{"formula": "aqueous conversion of [Hf(C2H3O2)2(OH)3(H2O)]⁻ (pentagonal bipyramidal, singlet, ligand bound by 3 carboxyl O) to [Hf(C2H3O2)2(OH)3(H2O)]⁻ (octahedral, singlet, ligand bound by 2 carboxyl O)", "case": "ligand, in any protonation state: acetate", "xc": "LC-ωPBE-D3(BJ)/SMD//B3LYP-D4 with no outer waters", "remark": "not checked against measurements", "change in standard Gibbs free energy at 25 °C [kJ/mol]": -9.1}
{"formula": "aqueous conversion of [Hf(H3SiO4)2(H2O)6]²⁺ (dodecahedral, singlet, ligand bound by 2 O, protonated at O ×6) to [Hf(H3SiO4)2(H2O)5]²⁺ (pentagonal bipyramidal, singlet, ligand bound by 2 O, protonated at O ×6)", "case": "balanced by liquid water; ligand, in any protonation state: silicate", "xc": "r2SCAN-D4/SMD//B3LYP-D4 with no outer waters", "remark": "not checked against measurements", "change in standard Gibbs free energy at 25 °C [kJ/mol]": -14.6}
{"formula": "aqueous conversion of [La(C2H4NO2)2(H2O)5]⁺ (capped square antiprismatic, singlet, ligand bound by 2 amine N and 2 carboxyl O) to [La(C2H4NO2)2(H2O)4]⁺ (dodecahedral, singlet, ligand bound by 2 amine N and 2 carboxyl O)", "case": "balanced by liquid water; ligand, in any protonation state: glycinate", "xc": "LC-ωPBE-D3(BJ)/SMD//B3LYP-D4 with no outer waters", "remark": "not checked against measurements", "change in standard Gibbs free energy at 25 °C [kJ/mol]": -4.6}
{"formula": "the aqueous conversion of [Cu(C2H6O2)(H2O)2]⁺ (distorted T-shaped, singlet, ligand bound by 1 alcohol OH, protonated at alcohol O and coordinated alcohol O) to [Cu(C2H6O2)(H2O)]⁺ (T-shaped, singlet, ligand bound by 2 alcohol OH, protonated at coordinated alcohol O ×2)", "case": "balanced by liquid water; ligand, in any protonation state: ethylene glycol", "xc": "ωB97M-V/SMD//B3LYP-D4 with no outer waters", "remark": "not checked against measurements", "change in standard Gibbs free energy at 25 °C [kJ/mol]": -7.0}
{"formula": "aqueous conversion of [Ce(C2H5O7P2)(OH)(H2O)4] (dodecahedral, singlet, ligand bound by 3 phosphoryl O, protonated at alcohol O and phosphoryl O) to [Ce(C2H5O7P2)(OH)(H2O)3] (pentagonal bipyramidal, singlet, ligand bound by 3 phosphoryl O, protonated at alcohol O and phosphoryl O)", "case": "balanced by liquid water; ligand, in any protonation state: 1-hydroxyethane-1,1-diphosphonate", "xc": "ωB97M-V/SMD//B3LYP-D4 with 12 explicit outer waters and a learned potential's vibrations", "remark": "not checked against measurements; unsure by about 10 kJ/mol", "change in standard Gibbs free energy at 25 °C [kJ/mol]": 49.0}
{"formula": "aqueous conversion of [MoO(H3SiO4)(OH)2(H2O)2] (distorted octahedral, doublet, ligand bound by 1 O, protonated at O ×3) to [MoO(H3SiO4)(OH)2(H2O)] (trigonal bipyramidal, doublet, ligand bound by 1 O, protonated at O ×3)", "case": "balanced by liquid water; ligand, in any protonation state: silicate", "xc": "PBE0-D3(BJ)/SMD//B3LYP-D4 with no outer waters", "remark": "not checked against measurements", "change in standard Gibbs free energy at 25 °C [kJ/mol]": -10.9}
{"formula": "aqueous conversion of [CoI2(H2O)4] (octahedral, quartet) to [CoI2(H2O)3] (trigonal bipyramidal, quartet)", "case": "balanced by liquid water", "xc": "ωB97M-V/SMD//B3LYP-D4 with no outer waters", "remark": "not checked against measurements", "change in standard Gibbs free energy at 25 °C [kJ/mol]": 2.9}
{"formula": "aqueous conversion of [Zr(C6H5O7)(OH)2(H2O)2]⁻ (capped octahedral, singlet, ligand bound by 1 alcohol O and 2 carboxyl O, protonated at carboxyl O) to [Zr(C6H5O7)(OH)2(H2O)]⁻ (octahedral, singlet, ligand bound by 1 alcohol O and 2 carboxyl O, protonated at carboxyl O)", "case": "balanced by liquid water; ligand, in any protonation state: citrate", "xc": "LC-ωPBE-D3(BJ)/SMD//B3LYP-D4 with no outer waters", "remark": "not checked against measurements", "change in standard Gibbs free energy at 25 °C [kJ/mol]": -11.2}
{"formula": "aqueous conversion of [Cu(C4H2O4)(H2O)2]⁻ (T-shaped, singlet, ligand bound by 1 carboxyl O) to [Cu(C4H3O4)(OH)]⁻ (linear, singlet, ligand bound by 1 carboxyl O, protonated at carboxyl O)", "case": "balanced by liquid water; ligand, in any protonation state: maleate", "xc": "LC-ωPBE-D3(BJ)/SMD//B3LYP-D4 with no outer waters", "remark": "not checked against measurements", "change in standard Gibbs free energy at 25 °C [kJ/mol]": -5.1}
{"formula": "aqueous conversion of [WO3(C6H5O3)(OH)]²⁻ (distorted octahedral, singlet, ligand bound by 1 carbonyl O and 1 phenolic O) to [WO2(C6H5O3)(OH)3]²⁻ (octahedral, singlet, ligand bound by 1 phenolic O)", "case": "balanced by liquid water; ligand, in any protonation state: maltolate", "xc": "LC-ωPBE-D3(BJ)/SMD//B3LYP-D4 with no outer waters", "remark": "not checked against measurements", "change in standard Gibbs free energy at 25 °C [kJ/mol]": 23.7}
{"formula": "aqueous conversion of [Pb(H2PO4)2(H2O)3] (roughly square pyramidal, singlet, ligand bound by 2 phosphoryl O, protonated at phosphoryl O ×4) to [Pb(H2PO4)2(H2O)2] (seesaw, singlet, ligand bound by 2 phosphoryl O, protonated at phosphoryl O ×4)", "case": "balanced by liquid water; ligand, in any protonation state: phosphate", "xc": "PBE0-D3(BJ)/SMD//B3LYP-D4 with no outer waters", "remark": "not checked against measurements", "change in standard Gibbs free energy at 25 °C [kJ/mol]": -13.2}
{"formula": "aqueous conversion of [As(H2SiO4)(OH)2]⁻ (trigonal pyramidal, singlet, ligand bound by 1 O, protonated at O ×2) to [AsO(H3SiO4)(OH)]⁻ (trigonal pyramidal, singlet, ligand bound by 1 O, protonated at O ×3)", "case": "balanced by liquid water; ligand, in any protonation state: silicate", "xc": "PBE0-D3(BJ)/SMD//B3LYP-D4 with no outer waters", "remark": "not checked against measurements", "change in standard Gibbs free energy at 25 °C [kJ/mol]": -3.6}
{"formula": "the aqueous conversion of [Hf(C6H5O3)(OH)3(H2O)] (distorted octahedral, singlet, ligand bound by 1 carbonyl O and 1 phenolic O) to [Hf(C6H5O3)(OH)3] (trigonal bipyramidal, singlet, ligand bound by 1 carbonyl O and 1 phenolic O)", "case": "balanced by liquid water; ligand, in any protonation state: maltolate", "xc": "ωB97M-V/SMD//B3LYP-D4 with no outer waters", "remark": "not checked against measurements", "change in standard Gibbs free energy at 25 °C [kJ/mol]": 17.1}
{"formula": "the aqueous conversion of [Fe(H3SiO4)2(H2O)4] (octahedral, quintet, ligand bound by 2 O, protonated at O ×6) to [Fe(H3SiO4)2(H2O)3] (trigonal bipyramidal, quintet, ligand bound by 2 O, protonated at O ×6)", "case": "balanced by liquid water; ligand, in any protonation state: silicate", "xc": "r2SCAN-D4/SMD//B3LYP-D4 with no outer waters", "remark": "not checked against measurements", "change in standard Gibbs free energy at 25 °C [kJ/mol]": -5.2}
{"formula": "aqueous conversion of [Hf(C4H3O5)(OH)(H2O)3] (distorted capped octahedral, singlet, ligand bound by 1 alcohol O and 2 carboxyl O) to [Hf(C4H4O5)(OH)2(H2O)] (octahedral, singlet, ligand bound by 1 alcohol OH and 2 carboxyl O, protonated at coordinated alcohol O)", "case": "balanced by liquid water; ligand, in any protonation state: L-malate", "xc": "r2SCAN-D4/SMD//B3LYP-D4 with no outer waters", "remark": "not checked against measurements", "change in standard Gibbs free energy at 25 °C [kJ/mol]": -5.4}
{"formula": "aqueous conversion of [TiCl2(OH)3(H2O)]²⁻ (distorted octahedral, doublet) to [TiCl2(OH)3]²⁻ (trigonal bipyramidal, doublet)", "case": "balanced by liquid water", "xc": "LC-ωPBE-D3(BJ)/SMD//B3LYP-D4 with no outer waters", "remark": "not checked against measurements", "change in standard Gibbs free energy at 25 °C [kJ/mol]": -15.8}
{"formula": "aqueous conversion of [Sb(C10H13N2O8)] (roughly square pyramidal, singlet, ligand bound by 2 amine N and 3 carboxyl O, protonated at carboxyl O) to [Sb(C10H13N2O8)(H2O)] (pentagonal pyramidal, singlet, ligand bound by 2 amine N and 3 carboxyl O, protonated at carboxyl O)", "case": "balanced by liquid water; ligand, in any protonation state: ethylenediaminetetraacetate", "xc": "PBE0-D3(BJ)/SMD//B3LYP-D4 with no outer waters", "remark": "not checked against measurements", "change in standard Gibbs free energy at 25 °C [kJ/mol]": 29.7}
{"formula": "aqueous conversion of [TeO2(C2H4NO2)2(OH)]⁻ (distorted octahedral, singlet, ligand bound by 2 amine N and 1 carboxyl O) to [TeO2(C2H4NO2)(C2H5NO2)(OH)2]⁻ (octahedral, singlet, ligand bound by 1 amine N and 1 carboxyl O, protonated at amine N)", "case": "balanced by liquid water; ligand, in any protonation state: glycinate", "xc": "r2SCAN-D4/SMD//B3LYP-D4 with no outer waters", "remark": "not checked against measurements", "change in standard Gibbs free energy at 25 °C [kJ/mol]": 5.5}
{"formula": "the aqueous conversion of [Zn(C7H3NO4)(H2O)4] (octahedral, singlet, ligand bound by 1 carboxyl O and 1 ring N) to [Zn(C7H3NO4)(H2O)3] (trigonal bipyramidal, singlet, ligand bound by 1 carboxyl O and 1 ring N)", "case": "balanced by liquid water; ligand, in any protonation state: dipicolinate", "xc": "ωB97M-V/SMD//B3LYP-D4 with no outer waters", "remark": "not checked against measurements", "change in standard Gibbs free energy at 25 °C [kJ/mol]": -0.3}
{"formula": "aqueous conversion of [Ca(C2H3O2)(OH)(H2O)4] (capped octahedral, singlet, ligand bound by 2 carboxyl O) to [Ca(C2H3O2)(OH)(H2O)5] (capped trigonal prismatic, singlet, ligand bound by 1 carboxyl O)", "case": "balanced by liquid water; ligand, in any protonation state: acetate", "xc": "ωB97M-V/SMD//B3LYP-D4 with 12 explicit outer waters and a learned potential's vibrations", "remark": "not checked against measurements; unsure by about 10 kJ/mol", "change in standard Gibbs free energy at 25 °C [kJ/mol]": 26.0}
{"formula": "aqueous conversion of [Ce(C2F3O2)(H2O)8]²⁺ (tricapped trigonal prismatic, doublet, ligand bound by 1 carboxyl O) to [Ce(C2F3O2)(H2O)7]²⁺ (dodecahedral, doublet, ligand bound by 1 carboxyl O)", "case": "balanced by liquid water; ligand, in any protonation state: trifluoroacetate", "xc": "ωB97M-V/SMD//B3LYP-D4 with no outer waters", "remark": "not checked against measurements", "change in standard Gibbs free energy at 25 °C [kJ/mol]": -3.5}
{"formula": "aqueous conversion of [Mo(C2H4NO2)(H2O)4]²⁺ (octahedral, quartet, ligand bound by 1 amine N and 1 carboxyl O) to [Mo(C2H5NO2)(OH)(H2O)4]²⁺ (octahedral, quartet, ligand bound by 1 carboxyl O, protonated at amine N)", "case": "balanced by liquid water; ligand, in any protonation state: glycinate", "xc": "LC-ωPBE-D3(BJ)/SMD//B3LYP-D4 with no outer waters", "remark": "not checked against measurements", "change in standard Gibbs free energy at 25 °C [kJ/mol]": 21.0}
{"formula": "aqueous conversion of [Sn(C6H4O2)2]²⁻ (distorted seesaw, singlet, ligand bound by 4 phenolic O) to [Sn(C6H4O2)2(H2O)]²⁻ (seesaw, singlet, ligand bound by 3 phenolic O)", "case": "balanced by liquid water; ligand, in any protonation state: catecholate", "xc": "r2SCAN-D4/SMD//B3LYP-D4 with no outer waters", "remark": "not checked against measurements", "change in standard Gibbs free energy at 25 °C [kJ/mol]": 27.9}
{"formula": "the aqueous conversion of [Sn(C3H2O4)2(H2O)2] (octahedral, singlet, ligand bound by 4 carboxyl O) to [Sn(C3H2O4)(C3H3O4)(OH)(H2O)] (octahedral, singlet, ligand bound by 4 carboxyl O, protonated at carboxyl O)", "case": "balanced by liquid water; ligand, in any protonation state: malonate", "xc": "LC-ωPBE-D3(BJ)/SMD//B3LYP-D4 with no outer waters", "remark": "not checked against measurements", "change in standard Gibbs free energy at 25 °C [kJ/mol]": 6.4}